First-principles data

r2SCAN+rVV10 with HSE06 band edges predicts that a film of Mg$_{2}$Ge (110) on RbLaO$_{2}$ (10-14) has a valence band offset of Mg$_{2}$Ge with respect to RbLaO$_{2}$ of 3.07 eV and a conduction band offset of Mg$_{2}$Ge with respect to RbLaO$_{2}$ of -1.25 eV. r2SCAN+rVV10 predicts that W(110) on Ta-ended Ta2AlC(0001) (211 MAX structure) has a work of interfacial separation per unit area of 6.06 J m-2, a work of adhesion (limited to the metal's work of cohesion) of 6.06 J m-2, a contact angle θ of 56.6 ° and a film–substrate separation of 2.42 Å. r2SCAN+rVV10 predicts that a NiSb (0001)/V$_{3}$Ge (100) junction, fit 2 has an interface separation energy of 3.97 J m-2, a minimum interfacial distance of 2.33 Å and a Φ(NiSb) − Φ(V$_{3}$Ge) of 0.839 eV. r2SCAN+rVV10 gives Pnma MoO3(100) on Pnma BiCuS2(001) an interface separation energy of 0.264 J m-2, a minimum interfacial distance of 2.95 Å and an interfacial dipole energy of 1.21 eV. r2SCAN+rVV10 predicts that a PtAl (111)/Ru (0001) junction, fit 2 has an interface separation energy of 3.99 J m-2, a minimum interfacial distance of 2.47 Å and a Φ(PtAl) − Φ(Ru) of -0.384 eV. r2SCAN+rVV10 with HSE06 band edges predicts that the 2D heterostructure SiH/MoSe$_{2}$ has a conduction band offset of SiH with respect to MoSe$_{2}$ of 1.17 eV. r2SCAN+rVV10 with HSE06 band edges gives a film of NaBr (110) on Ge (110), fit 3 a valence band offset of NaBr with respect to Ge of -3.66 eV and a conduction band offset of NaBr with respect to Ge of 1.01 eV. r2SCAN+rVV10 with HSE06 band edges gives a film of Sb$_{2}$Te$_{3}$ (0001) on CaPdF$_{6}$ (01-12) a valence band offset of Sb$_{2}$Te$_{3}$ with respect to CaPdF$_{6}$ of 3.98 eV and a conduction band offset of Sb$_{2}$Te$_{3}$ with respect to CaPdF$_{6}$ of -0.242 eV. hybrid DFT (HSE06) gives tetragonal B$_{2}$AsP (I-42d) a calculated E$_{gap}$ of 1.9 eV. r2SCAN+rVV10 gives a tetragonal GeO$_{2}$ (100)/AlTaO$_{4}$ (010) junction, fit 2 an interface separation energy of 0.671 J m-2, a minimum interfacial distance of 1.77 Å and an interfacial dipole energy of 0.417 eV. r2SCAN+rVV10 with HSE06 band edges predicts that a film of hexagonal MoS$_{2}$ (0001) on SrCaGe (001) has a valence band offset of MoS$_{2}$ with respect to SrCaGe of -0.991 eV and a conduction band offset of MoS$_{2}$ with respect to SrCaGe of -0.401 eV. r2SCAN+rVV10 with HSE06 band edges predicts that Bi$_{2}$Ir$_{2}$O$_{7}$ (111)/Cu$_{2}$CdSiS$_{4}$ (010) (remark: this method failed a lab check: a barrier's change between two metals on one substrate) has an n-type Schottky barrier height of 0.704 eV and a p-type Schottky barrier height of 1.65 eV. r2SCAN+rVV10 gives the 2D heterostructure PbI$_{2}$/BiTeI an areal binding energy of 8.91 meV/Å², an interfacial distance of 3.75 Å and an interface dipole potential step of -0.00936 eV. r2SCAN+rVV10 with HSE06 band edges gives a film of TiPtGe (110) on Cu$_{2}$O (110) a valence band offset of TiPtGe with respect to Cu$_{2}$O of 1.00 eV and a conduction band offset of TiPtGe with respect to Cu$_{2}$O of 0.553 eV. r2SCAN+rVV10 gives a ZrSi$_{2}$ (010)/Li$_{3}$Sb (100) junction a minimum interfacial distance of 2.42 Å and an interfacial dipole energy of 2.23 eV. r2SCAN+rVV10 gives a CaPtO$_{3}$ (010)/RbTbSe$_{2}$ (0001) junction an interface separation energy of 1.81 J m-2, a minimum interfacial distance of 2.53 Å and an interfacial dipole energy of 1.21 eV.